DFT results

With MS2, we obtain for B2 PdIn a N(E) within ~0.2 eV of EF of 0.318 states/eV per atom and a ⟨vF⟩ of 10.80 10⁵ m/s.

With DFT (LDA), we obtain for SrRu2PbO6 in #123 (P = 2 GPa) a N(E) within ~0.2 eV of EF of 0.958 states/eV per atom.

With DFT-PBEsol, we obtain for Ru3Ir5 in #38 (under biaxial strain of +2.4% in the (001) plane, other dimensions fixed) (remark: doubtful: the k-mesh, or the interpolation on it, may be too coarse) a N(E) within ~0.2 eV of EF of 1.038 states/eV per atom.

Calculations on CrTiHfN3 in #156 ((0001) biaxial strain, ε = -2%) with DFT-PBEsol yield a N(E) within ~0.2 eV of EF of 0.371 states/eV per atom, a spin polarization near the Fermi level of 3.24 % and a largest local magnetic moment (spin contribution) of 2.514 μ_B.

Calculations on Mn2FeNi in #123 ((100) biaxial strain, ε = +0.5%) with DFT-PBE (remark: doubtful) yield a N(E) within ~0.2 eV of EF of 1.481 states/eV per atom, a ⟨vF⟩ of 2.518 10⁵ m/s, an energy relative to the unstrained structure of 0.564 meV/atom and an average of the two in-plane principal stresses (tension taken as positive) of 1.897 GPa.

Calculations on BaHg in #221 ((001) biaxial strain, ε = +1%) with DFT-PBE yield a N(E) within ~0.2 eV of EF of 0.732 states/eV per atom, a ⟨vF⟩ of 6.316 10⁵ m/s, an energy relative to the unstrained structure of 0.946 meV/atom and an average of the two in-plane principal stresses (tension taken as positive) of 0.465 GPa.

Calculations on Si3CGe2 in #44 ((001) biaxial strain, ε = +4.5%) with rSCAN yield a N(E) within ~0.2 eV of EF of 0.067 states/eV per atom.

Calculations on Ta3WN4 in #44 with DFT (LDA) yield a N(E) within ~0.2 eV of EF of 0.295 states/eV per atom.

Calculations on LaPt2Si in R-3m (+1% uniaxial strain along [11-20]) with DFT-PBEsol yield a N(E) within ~0.2 eV of EF of 0.443 states/eV per atom, a ⟨vF⟩ of 6.292 10⁵ m/s, an energy relative to the unstrained structure of 0.765 meV/atom and a σ (uniaxial, tension positive) of 1.340 GPa.

With DFT (LDA), we obtain for Ti2NbS2Se4 in P3m1 (on the lattice of Ti2VS2Se4) a N(E) within ~0.2 eV of EF of 0.431 states/eV per atom.

With AM05, we obtain for TiNbGe2Si2 in F222 a N(E) within ~0.2 eV of EF of 0.276 states/eV per atom.

Calculations on SiC in #51 with DFT (r2SCAN) yield a N(E) within ~0.2 eV of EF of 0.193 states/eV per atom and a ⟨vF⟩ of 8.357 10⁵ m/s.

With AM05, we obtain for Pb2SnNbO6 in P4/mmm a N(E) within ~0.2 eV of EF of 0.300 states/eV per atom.

With PW91, we obtain for RuCoSi4 in P4/mmm (at 16 GPa) a N(E) within ~0.2 eV of EF of 0.373 states/eV per atom.

Calculations on RhPt in P-6m2 (at 8 GPa) with DFT (LDA) yield a N(E) within ~0.2 eV of EF of 1.865 states/eV per atom and a ⟨vF⟩ of 3.396 10⁵ m/s.

With WC, we obtain for MoP in P-6m2 (+2.4% biaxial strain in the (0001) plane) a N(E) within ~0.2 eV of EF of 0.454 states/eV per atom and a ⟨vF⟩ of 5.535 10⁵ m/s.

With DFT-PBEsol, we obtain for simple cubic As (remark: doubtful) a N(E) within ~0.2 eV of EF of 0.401 states/eV per atom.

Calculations on VSi in Cmmm (on the lattice of TiSi) with DFT-PBE yield a N(E) within ~0.2 eV of EF of 0.999 states/eV per atom.

With DFT-PBE, we obtain for Ti2P2As3I3 in #8 ([010] axis strained uniaxially by -1.5%) a N(E) within ~0.2 eV of EF of 0.387 states/eV per atom.

With DFT-PBEsol, we obtain for CaIn2Si2 in #99 (under biaxial strain of +2% in the (001) plane, other dimensions fixed) a N(E) within ~0.2 eV of EF of 0.197 states/eV per atom, an energy relative to the unstrained structure of 6.529 meV/atom and an average of the two in-plane principal stresses (tension taken as positive) of 2.076 GPa.

With DFT-PBE, we obtain for InCo3BiS2 in #166 a N(E) within ~0.2 eV of EF of 0.469 states/eV per atom, a spin polarization near the Fermi level of 34.72 % and a largest local magnetic moment (spin contribution) of 0.312 μ_B.

When Fe (Im-3m) is measured, the ordered moment is 2.18 μB (for Fe, net of 3d and 4s parts, neutron diffraction). Calculations on Fe in Im-3m (started as bcc) with RPBE yield a N(E) within ~0.2 eV of EF of 1.035 states/eV per atom, a ⟨vF⟩ of 3.586 10⁵ m/s, a spin polarization near the Fermi level of 26.86 % and a largest local magnetic moment (spin contribution) of 2.373 μ_B.

With optB88-vdW, we obtain for ZrTaCSi in #160 a N(E) within ~0.2 eV of EF of 0.688 states/eV per atom and a ⟨vF⟩ of 3.740 10⁵ m/s.

Calculations on RuCoNi in C2/m (-1.5% uniaxial strain along [010]) with DFT-PBEsol yield a N(E) within ~0.2 eV of EF of 1.366 states/eV per atom, a spin polarization near the Fermi level of -17.15 %, a largest local magnetic moment (spin contribution) of 1.380 μ_B, an energy relative to the unstrained structure of 2.611 meV/atom and a σ (uniaxial, tension positive) of -4.940 GPa.

With DFT (LDA), we obtain for MoVS4 in #187 a N(E) within ~0.2 eV of EF of 0.448 states/eV per atom, a spin polarization near the Fermi level of -20.50 % and a largest local magnetic moment (spin contribution) of 0.371 μ_B.

Calculations on RuTiAl2 in Fm-3m (on the lattice of RuNiAl2) with DFT (r2SCAN) yield a N(E) within ~0.2 eV of EF of 0.854 states/eV per atom, a ⟨vF⟩ of 2.879 10⁵ m/s, a spin polarization near the Fermi level of 76.55 % and a largest local magnetic moment (spin contribution) of 0.430 μ_B.

With DFT-PBEsol, we obtain for CaPd2As2 in I4/mmm a N(E) within ~0.2 eV of EF of 0.392 states/eV per atom.

With DFT (r2SCAN), we obtain for LaPt5 in #191 (remark: doubtful) a N(E) within ~0.2 eV of EF of 0.590 states/eV per atom.

With DFT (r2SCAN), we obtain for Nb3C2 in #194 a N(E) within ~0.2 eV of EF of 0.605 states/eV per atom.

Calculations on InTe2 in P-3m1 (+2% biaxial strain in the (001) plane) with DFT-PBEsol yield a N(E) within ~0.2 eV of EF of 0.581 states/eV per atom.

Calculations on OsSi in #194 (B4-type starting model) with DFT-PBE (remark: doubtful) yield a N(E) within ~0.2 eV of EF of 0.470 states/eV per atom.

With DFT (r2SCAN), we obtain for NbMo in Cmm2 a N(E) within ~0.2 eV of EF of 0.640 states/eV per atom.